Calculated properties

When ScLiO2 [R-3m] is calculated with LDA, the harmonic average of the effective mass of holes over crystal directions is 1.107 m_0.
We ran MGGAC on TiOsIrAl [F-43m] and found that its harmonic average of the effective mass of holes over crystal directions is 0.257 m_0.
When Hf2ZrTiS8 [Pm] is calculated with vdW-DF, the harmonic average of the effective mass of holes over crystal directions is 0.361 m_0.
When Ti3Si4C7 [R3m] is calculated with PBEsol, the harmonic average of the effective mass of holes over crystal directions is 0.782 m_0, the arithmetic mean of the Voigt and Reuss shear moduli is 53.80 GPa, the Young's modulus (Voigt–Reuss–Hill average) is 147.8 GPa, the elastic modulus C11 is 365.1 GPa and the elastic modulus C12 is 116.3 GPa.
We ran PBEsol+D3(BJ) on Cs3TlF4 [R3m] and found that its harmonic average of the effective mass of holes over crystal directions is 1.212 m_0.
When Pb2ScNbO6 [P4/mmm] is calculated with LDA+SOC (remark: doubtful), the harmonic average of the effective mass of holes over crystal directions is 0.436 m_0.
When Co4Sb3AsS4 [P1] is calculated with MS1 (remark: doubtful), the harmonic average of the effective mass of holes over crystal directions is 0.432 m_0.
We ran r²SCAN+D3(BJ)-ATM on MgBe2ZnSeS3 [Cm] and found that its harmonic average of the effective mass of holes over crystal directions is 0.509 m_0, its maximum phonon frequency at Γ (simulation cell) is 551.6 1/cm and its formation energy referenced to the P-42m phases of MgBe2ZnSe4 and MgBe2ZnS4 is 8.236 meV/atom.
When Pb4Sn2S2Te3Se [C2] is calculated with r²SCAN (remark: doubtful), the harmonic average of the effective mass of holes over crystal directions is 0.119 m_0.
We ran PBEsol+D3(BJ) on InAlN2 [P3m1] and found that its harmonic average of the effective mass of holes over crystal directions is 0.401 m_0.
When Lu3CuAg2O6 [C2/m] is calculated with PBEsol (remark: doubtful), the harmonic average of the effective mass of holes over crystal directions is 2.518 m_0.
We ran PBEsol+D3(BJ) on CsAuClF2 [C2/m] (remark: doubtful) and found that its harmonic average of the effective mass of holes over crystal directions is 2.343 m_0.
We ran TASK on Al4NPAs2 [I-4] (remark: doubtful) and found that its harmonic average of the effective mass of holes over crystal directions is 1.569 m_0.
When SrInAlSe4 [P4/nbm] is calculated with PBEsol, the harmonic average of the effective mass of holes over crystal directions is 0.792 m_0, the arithmetic mean of the Voigt and Reuss shear moduli is 17.49 GPa, the Young's modulus (Voigt–Reuss–Hill average) is 44.27 GPa, the elastic modulus C11 is 50.54 GPa, the elastic modulus C12 is 18.61 GPa and the elastic modulus C13 is 16.23 GPa.
We ran r²SCAN on Cs3SO4F [P-43m] (remark: doubtful) and found that its harmonic average of the effective mass of holes over crystal directions is 2.942 m_0.
We ran PBEsol on K2LiScI6 [I4/m] (remark: doubtful) and found that its harmonic average of the effective mass of holes over crystal directions is 0.916 m_0.
We ran r²SCAN+rVV10 on MoW3O12 [P4] (remark: doubtful) and found that its harmonic average of the effective mass of holes over crystal directions is 1.588 m_0.
When BaLaAgS3 [Cmcm] is calculated with r²SCAN, the harmonic average of the effective mass of holes over crystal directions is 0.670 m_0.
When SnSi11 [P-4m2] is calculated with GFN1-xTB (tight binding) (remark: doubtful: the gap is so narrow that the bands may be inverted), the harmonic average of the effective mass of holes over crystal directions is 0.266 m_0.
When Ba3SSe2 [Immm] is calculated with PBEsol, the harmonic average of the effective mass of holes over crystal directions is 0.492 m_0, the arithmetic mean of the Voigt and Reuss shear moduli is 23.76 GPa, the Young's modulus (Voigt–Reuss–Hill average) is 59.99 GPa, the VRH Poisson's ratio is 0.263 and the longitudinal wave velocity of the polycrystalline aggregate is 3.878 km/s.
When BaSrTiSe4 [P21/m] is calculated with PBEsol, the harmonic average of the effective mass of holes over crystal directions is 0.866 m_0, the arithmetic mean of the Voigt and Reuss shear moduli is 9.54 GPa, the Young's modulus (Voigt–Reuss–Hill average) is 26.02 GPa, the maximum phonon frequency at Γ (simulation cell) is 371.5 1/cm, the VRH Poisson's ratio is 0.364 and the longitudinal wave velocity of the polycrystalline aggregate is 3.045 km/s.
We ran HSE06 on Na2SnZrSe2S2 [P2/m] (remark: doubtful: the gap is so narrow that the bands may be inverted) and found that its harmonic average of the effective mass of holes over crystal directions is 0.312 m_0.
When ZnAl2SnO6 [R3] is calculated with HLE17 (remark: doubtful), the harmonic average of the effective mass of holes over crystal directions is 3.033 m_0.
When Rb3Cl2Br [P-3m1] is calculated with LDA (remark: doubtful), the harmonic average of the effective mass of holes over crystal directions is 1.991 m_0.
When KNaCu2Se2 [P-3m1] is calculated with TASK, the harmonic average of the effective mass of holes over crystal directions is 0.308 m_0.
We ran r²SCAN on MgYGaO4 [Imma] (remark: doubtful) and found that its harmonic average of the effective mass of holes over crystal directions is 1.511 m_0.
We ran HISS on Hg3MgSSe3 [Pm] and found that its harmonic average of the effective mass of holes over crystal directions is 0.227 m_0.
We ran vdW-DF on Ba3SrTa2Se9 [P-3m1] (remark: doubtful: the gap is so narrow that the bands may be inverted) and found that its harmonic average of the effective mass of holes over crystal directions is 0.685 m_0.
When Hf2Se4I3Br [P1] is calculated with r²SCAN+D3(BJ)-ATM, the harmonic average of the effective mass of holes over crystal directions is 2.062 m_0 and the formation energy referenced to the C2/m phases of HfSe2I2 and HfSe2Br2 is 5.824 meV/atom.
When Ti2SnS6 [P-3m1] is calculated with LAK, the harmonic average of the effective mass of holes over crystal directions is 0.909 m_0.
We ran mBJ on NaLi3O2 [Pn-3m] (remark: doubtful) and found that its harmonic average of the effective mass of holes over crystal directions is 2.148 m_0.
When CdMg2STe2 [C222] is calculated with SOGGA, the harmonic average of the effective mass of holes over crystal directions is 0.463 m_0.